Simulation summary

formula & system & theory & remark & result \\
\hline
isolated neutral Cs–W diatomic system & collision: head-on, energy: CM frame, electronic state: lowest found & scalar-relativistic CCSD(T) & not checked against measurements; lacks spin-orbit coupling, which matters here & apsis of the collision at 1 eV 2.311 Å; apsis of the collision at 3 eV 2.127 Å; apsis of the collision at 10 eV 1.861 Å; apsis of the collision at 30 eV 1.592 Å; apsis of the collision at 100 eV 1.289 Å \\
isolated neutral As–Ag diatomic system & collision: head-on, energy: CM frame, electronic state: lowest found & scalar-relativistic MP2 & not checked against measurements & apsis of the collision at 1 eV 1.873 Å; apsis of the collision at 3 eV 1.767 Å; apsis of the collision at 10 eV 1.581 Å; apsis of the collision at 30 eV 1.366 Å; apsis of the collision at 100 eV 1.115 Å; apsis of the collision at 300 eV 0.887 Å \\
an isolated pair of neutral Al and Cl atoms & lowest electronic state found, head-on collision, by centre-of-mass energy & scalar-relativistic r²SCAN & not checked against measurements & apsis of the collision at 1000 eV 0.4131 Å; apsis of the collision at 3000 eV 0.2491 Å \\
an isolated pair of neutral Y atoms & lowest electronic state found, head-on collision, by centre-of-mass energy & scalar-relativistic CCSD(T) & not checked against measurements & apsis of the collision at 1 eV 2.153 Å; apsis of the collision at 3 eV 1.993 Å; apsis of the collision at 10 eV 1.754 Å; apsis of the collision at 30 eV 1.485 Å; apsis of the collision at 100 eV 1.181 Å; apsis of the collision at 300 eV 0.912 Å \\